Computed values

We ran DFT-r2SCAN on Ta₂Pd₄Au₃ (1 0 0) (C2/m, #12) (film 8.4 angstroms in thickness) and found that its γ_surf is 2.33 J m-2.

When monoclinic YbHO₂ is calculated with TPSS (remark: 4f levels left out), the calculated VBM–CBM gap is 4.15 eV.

We ran r2SCAN+D4+SOC on a neutral Al antisite on the Ga site (site 1 of 4) in In₂Ga₄AlAs₇ (R3m, #160) (56-atom simulation cell, with respect to the elemental phases) (remark: doubtful: it includes the strain energy of another functional's geometry) and found that its defect formation energy is -0.33 eV.

We ran DFT (LDA) on Re substituting for Ti in tetragonal SrTiO₃ (1/8 substitution) (remark: doubtful: the moment doesn't fit the electron count, so bands are partly filled on this k-mesh) and found that its total magnetic moment per cell is 2.402 Bohr magnetons and its maximum local spin moment is 1.390 Bohr magnetons.

When the (110) surface of Sc2CrF8 (C2/m) (10.2 Å film) is calculated with DFT-r2SCAN, the γ_surf is 0.76 J m-2.

We ran DFT-HSE06 on AuGaSe₂ (1 0 1) (I-42m, #121) (film 15.4 angstroms in thickness) and found that its average nearest-neighbor distance ⟨d_NN⟩ is 2.407 Å, its vertical distance between the film's topmost and bottommost nuclei is 14.71 Å and its shortest nearest-neighbor distance is 2.298 Å.

When S substituting for Se (site 3 of 8) in Zr₂SnPtSe₈ (P3m1, #156) (1/32 substitution) is calculated with HSE06+D3(BJ), the ΔE_sub is -0.46 eV.

When Bi substituting for Se (site 1 of 5) in Mg₂Cd₃Se₅ (Cm, #8) (1/15 substitution) is calculated with DFT-PBEsol (remark: doubtful), the total magnetic moment per cell is 0.224 Bohr magnetons and the maximum local spin moment is 0.053 Bohr magnetons.

When a neutral Nb-site vacancy (site 2 of 5) in Nb₁₄MoRh (P4/mmm, #123) (32 atoms/cell) is calculated with DFT-r2SCAN, the density of electronic states g(E) within roughly 0.4 eV on either side of the Fermi level is 0.948 states/eV per atom.

When Si substituting for Ga in Sr₃TaGa₂O₉ (P-3m1, #164) (1/4 substitution) is calculated with DFT (LDA) (remark: doubtful: it includes the strain energy of another functional's geometry), the ΔE_sub is -4.75 eV.

We ran MACE-MPA-0 (machine-learned potential) on Ga substituting for In in Mg6RhIn2 (P31m) (1 in 12) and found that its ΔE_sub is -0.10 eV.

When a neutral Sn antisite on the S site (next to 1 Sn and 2 Zr) in SnZr₂MoS₈ (C2/m, #12) (24 atoms/cell) is calculated with DFT-PBEsol, the density of electronic states g(E) within roughly 0.4 eV on either side of the Fermi level is 0.294 states/eV per atom.

We ran HLE17 on Ru substituting for Al (15-fold site) in Fe3Al2Si3 (P-1) (1 in 8) and found that its calculated energy gap between occupied and unoccupied states is 0.000 eV.

When Mo substituting for Zr (site 1 of 3) in HfZr5N6 (P-6m2) (1 in 20) is calculated with DFT-PBEsol, the density of electronic states g(E) within roughly 0.4 eV on either side of the Fermi level is 0.272 states/eV per atom.

When Pd₃Ni (1 0 0) (I4/mmm, #139) (film 5.7 angstroms in thickness) is calculated with MS1, the electron work function is 4.80 eV.

When the (110) surface of TiTaNbMo6 (Fmm2) (8.6 Å film) is calculated with DFT-HSE06 (remark: doubtful: it includes the strain energy of another functional's geometry), the γ_surf is 3.14 J m-2.

We ran GAM on Sc₄PdGa₃ (P4/mmm, #123) (remark: doubtful: it includes the strain energy of another functional's geometry) and found that its ΔH_f is -0.65 eV atom⁻¹.

When Cu₂AlGaSe₂Te₂ (C2, #5) is calculated with DFT-PBEsol, the average electron effective mass is 0.06 m0.

We ran DFT (LDA) on a neutral La-site vacancy (next to 3 P and 3 S) in La₃P₂S (P-3m1, #164) (54-atom simulation cell, with respect to the elemental phases) (remark: doubtful: it includes the strain energy of another functional's geometry) and found that its defect formation energy is 4.75 eV.

We ran PET-OMAD-S (machine-learned potential) on S substituting for P (site 3 of 6) in In₃Ga₄P₆As (Imm2, #44) (1/12 substitution) and found that its ΔE_sub is -0.18 eV.

When a neutral Ni vacancy (next to 6 Mn, 4 Ni and 2 Pt) in Mn5PtNi6 (Pmmm) (24-atom cell) is calculated with DFT-HSE06, the total magnetic moment per cell is 48.24 Bohr magnetons and the maximum local spin moment is 4.069 Bohr magnetons.

We ran DFT-HSE06 on NaBa₂O₆At (Fm-3m, #225) and found that its G_VRH is 47.67 GPa, its polycrystalline Young's modulus (Hill) is 118.5 GPa, its C11 is 144.9 GPa, its C12 is 42.52 GPa, its C44 is 45.45 GPa and its ν_VRH is 0.242.

We ran DFT-PBEsol on the (11-20) surface of AuInBi (P3m1) (7.0 Å film) and found that its electron work function is 4.27 eV.

We ran OFR2 on W₃Mo₂Ge₂Si₈ (C2/m, #12) and found that its density of electronic states g(E) within roughly 0.4 eV on either side of the Fermi level is 0.134 states/eV per atom.